CH3CH2I* → CH3CHI* + H*, Ru(0001), 1.9 chd nm⁻² precoverage, 1.59 nm² cell, chd: 1,3-cyclohexadiene by harmonic transition-state theory on optB88-vdW//rev-vdW-DF2 (remark: the same calculation in rev-vdW-DF2 missed its lab check on clean surfaces' barriers; only an estimate, as no saddle converged; further bonds break past the saddle) -> log10(k_f/s⁻¹) at 200 °C -1.9, log10(k_f/s⁻¹) at 300 °C 0.7, log10(k_f/s⁻¹) at 400 °C 2.6
CH3OH* → CH2OH* + H* on Rh(111) with 2.5 nm⁻² of preadsorbed N,N'-dimethylacetamidinate, 1.57 nm² cell, Me-amd: N,N'-dimethylacetamidinate by harmonic transition-state theory on optB88-vdW//rev-vdW-DF2 (remark: the same calculation in rev-vdW-DF2 missed its lab check on clean surfaces' barriers) -> log10(k_f/s⁻¹) at 200 °C 3.3, log10(k_f/s⁻¹) at 300 °C 4.8, log10(k_f/s⁻¹) at 400 °C 5.8, log10(k_rev/s⁻¹) at 300 °C, per site at unit coverages 6.5
reaction Ir(C2H4)2(acac)* → Ir(CH3C(O)CC(CH3)O)(C2H4)2* + H* on Ir(211) precovered with 5.5 H per nm², 1.82 nm² cell, acac: acetylacetonate by harmonic transition-state theory on RPBE//rev-vdW-DF2 (remark: may be too fast, as any rise to the separated fragments isn't counted; the reactant is unbound in this method, so this means little) -> log10(k_f/s⁻¹) at 200 °C 3.5, log10(k_f/s⁻¹) at 300 °C 5.3, log10(k_f/s⁻¹) at 400 °C 6.6
elementary step Al(CH3)3(ads) + ZrF4(ads) → Al(CH3)3F(ads) + ZrF3(ads) on Al-terminated D0_23 ZrAl3(110) by harmonic transition-state theory on RPBE//rev-vdW-DF2 (remark: the barrier may be too low, as DFT didn't follow the whole path) -> log10 k_fwd (s⁻¹ per site, unit coverages) at 200 °C -1.0, log10 k_fwd (s⁻¹ per site, unit coverages) at 300 °C 1.6, log10 k_fwd (s⁻¹ per site, unit coverages) at 400 °C 3.4, log10(k_rev/s⁻¹) at 300 °C, per site at unit coverages 5.7
the reaction Ni(CH2CHCH2)2* → Ni(CH2CHCH2)* + CH2CHCH2* on Ni/Si-terminated NiSi(111) precovered with 2.6 Si per nm², 1.16 nm² cell by harmonic transition-state theory on optB88-vdW//rev-vdW-DF2 (remark: the same calculation in rev-vdW-DF2 missed its lab check on clean surfaces' barriers; may be too fast, as any rise to the separated fragments isn't counted) -> log10(k_f/s⁻¹) at 200 °C 10.2, log10(k_f/s⁻¹) at 300 °C 10.7, log10(k_f/s⁻¹) at 400 °C 11.0, log₁₀ of the surface reaction probability per collision from the gas phase at 300 °C 0.0
ALD surface step HI* + O* → OH* + I* on Mo(110) with 10.7 nm⁻² of preadsorbed O, supercell area of 1.12 nm² by harmonic transition-state theory on optB88-vdW//rev-vdW-DF2 (remark: the same calculation in rev-vdW-DF2 missed its lab check on clean surfaces' barriers; the layer has a lower arrangement that the search missed) -> log10 k_fwd (s⁻¹ per site, unit coverages) at 200 °C 6.0, log10 k_fwd (s⁻¹ per site, unit coverages) at 300 °C 7.2, log10 k_fwd (s⁻¹ per site, unit coverages) at 400 °C 8.0, log10(k_rev/s⁻¹) at 300 °C, per site at unit coverages -1.8
CH2N(a) → CH2(a) + N(a) on RuAl(110)-Al/Ru by harmonic transition-state theory on optB88-vdW//rev-vdW-DF2 (remark: the same calculation in rev-vdW-DF2 missed its lab check on barriers) -> log10(k_f/s⁻¹) at 200 °C -3.8, log10(k_f/s⁻¹) at 300 °C -0.8, log10(k_f/s⁻¹) at 400 °C 1.3, log10(k_rev/s⁻¹) at 300 °C, per site at unit coverages -1.4
reaction HfHCp(NH)* → HfH(Cp)* + NH* on Hf/N-terminated HfN(100) by harmonic transition-state theory on RPBE//rev-vdW-DF2 -> log10(k_f/s⁻¹) at 200 °C -9.4, log10(k_f/s⁻¹) at 300 °C -5.5, log10(k_f/s⁻¹) at 400 °C -2.8, log10(k_rev/s⁻¹) at 300 °C, per site at unit coverages 9.5
the reaction Al(dmap)(CH3)* → Al(dmap)* + CH3* on Al-terminated NiAl(100), dmap: 1-dimethylamino-2-propoxide by harmonic transition-state theory on r2SCAN+rVV10//rev-vdW-DF2 (remark: the same calculation in rev-vdW-DF2 missed its lab check on barriers; no saddle was found on the path) -> log10(k_f/s⁻¹) at 200 °C 12.1, log10(k_f/s⁻¹) at 300 °C 12.2, log10(k_f/s⁻¹) at 400 °C 12.4, log10(k_rev/s⁻¹) at 300 °C, per site at unit coverages 7.2
the reaction Cu(dmap)2* → Cu(dmap)* + dmap* on Al-terminated θ-CuAl2(001), dmap: 1-dimethylamino-2-propoxide by harmonic transition-state theory on optB88-vdW//rev-vdW-DF2 (remark: the same calculation in rev-vdW-DF2 missed its lab check on barriers; a bond is so stretched that an adsorbate may be little more than its pieces) -> log10(k_f/s⁻¹) at 200 °C 11.0, log10(k_f/s⁻¹) at 300 °C 11.3, log10(k_f/s⁻¹) at 400 °C 11.5
reaction Al(EtCp)(CH3)* → Al(EtCp)* + CH3* on Al-terminated Ni2Al3(10-11) by harmonic transition-state theory on RPBE//rev-vdW-DF2 (remark: an adsorbate's ring lies on the surface, and has nearly left its metal; the barrier may be too low, as DFT didn't follow the whole path) -> log10(k_f/s⁻¹) at 200 °C 11.9, log10(k_f/s⁻¹) at 300 °C 12.2, log10(k_f/s⁻¹) at 400 °C 12.5
reaction Ti(CH3NCH2)(N(CH3)2)Cl2* → Ti(N(CH3)2)Cl2* + CH3NCH2* on Si/Ti-terminated Ti5Si3(0001) by harmonic transition-state theory on rev-vdW-DF2 (remark: this method missed its lab check on barriers; the program warned about an electronic state) -> log10(k_f/s⁻¹) at 200 °C 12.0, log10(k_f/s⁻¹) at 300 °C 12.1, log10(k_f/s⁻¹) at 400 °C 12.2, log10(k_rev/s⁻¹) at 300 °C, per site at unit coverages 2.0